| crystal | space group | method | remark | formation energy [eV/atom] | experimental value |
|---|---|---|---|---|---|
| Hf3Zr3GaBi2 | P-62m, no. 189 | PET-MAD-S 1.6 (machine-learned potential) | - | -0.5 | - |
| Cd5OS4 | I-4m2 | optPBE-vdW | doubtful: it includes the strain energy of another functional's geometry | -0.8 | - |
| Ba3Sr3Ge2O2 | R-3m | r²SCAN | - | -1.5 | - |
| Zr4Pt4SiGe3 | Pm, no. 6 | PBEsol | - | -1.1 | - |
| Pt7Cu5 | Pmm2, no. 25 | PBEsol | - | -0.1 | - |
| HfNb2P | Cmcm, no. 63 | r2SCAN+SOC | doubtful: it includes the strain energy of another functional's geometry | -0.8 | - |
| CaMnRuSi2 | I-4m2, no. 119 | HSE06 | doubtful: it includes the strain energy of another functional's geometry | -0.5 | - |
| Be2Ag4SiGeTe8 | Amm2, no. 38 | BEEF-vdW | - | -0.1 | - |
| BaIrGaO6 | P312, no. 149 | r²SCAN | - | -1.6 | - |
| MnPt2Al4 | R-3m, no. 166 | LDA | doubtful: it includes the strain energy of another functional's geometry | -0.8 | - |
| HfTi2C2N | P3m1, no. 156 | PBEsol | - | -1.3 | - |
| titanium monotelluride (TiTe) | P4/nmm, no. 129 | MS-B86bl | doubtful: it includes the strain energy of another functional's geometry | -0.7 | - |
| TiAuZn2 | F-43m, no. 216 | PBEsol | - | -0.3 | - |
| Sn4PbHgSe6 | C2/m | PET-MAD-S 1.6 (machine-learned potential) | - | -0.4 | - |
| Rb2ZnAsH | P2_1/m, no. 11 | HSE06 | - | -0.4 | - |
| magnesium telluride (MgTe) | Pmmn, no. 59 | HSE06 | - | -1.0 | MgTe (wurtzite, P63mc): formation enthalpy = -209.3 kJ/mol (298 K) |
| InGaAsSb | P222_1, no. 17 | optPBE-vdW | doubtful: it includes the strain energy of another functional's geometry | -0.2 | - |
| copper carbodiimide (CuCN2) | Cmcm, no. 63 | PET-MAD-S 1.6 (machine-learned potential) | doubtful: it includes the strain energy of another functional's geometry | 0.3 | - |
| La4Co3NiO10 | P-1, no. 2 | HSE06 | - | -2.5 | - |
| NbV3Mo2Si4 | Amm2 | PBEsol | - | -0.5 | - |
| HfAuAl | P-6m2, no. 187 | r²SCAN | - | -0.6 | - |
| La2Ni4Sb2CN | C2/m, no. 12 | HSE06 | - | -0.5 | - |
| Tl3AlGa2Se4Te2 | Cm | r2SCAN+D4 | doubtful: it includes the strain energy of another functional's geometry | -0.4 | - |
| SrPb2Te3 | Immm, no. 71 | PBEsol | - | -0.8 | - |
| CaRhBi | Pnma, no. 62 | PET-OMAD-S (machine-learned potential) | - | -0.6 | - |
| Au9Sn | C2/m, no. 12 | HSE06 | doubtful: it includes the strain energy of another functional's geometry | 0.0 | - |
| CrMoPt6 | P-6m2, no. 187 | optB88-vdW | doubtful: it includes the strain energy of another functional's geometry | -0.2 | - |
| Y2Ge3 | Immm, no. 71 | r²SCAN | - | -0.8 | - |
| BeAg2SnS4 | I-4, no. 82 | PBEsol | - | -0.5 | - |
| AgBiSF2 | Cmcm | r²SCAN | - | -1.5 | - |
| HgZn3S4 | Amm2, no. 38 | PBEsol | - | -0.6 | - |
| CdGePAs | I2_12_12_1, no. 24 | SCAN | doubtful: it includes the strain energy of another functional's geometry | -0.1 | - |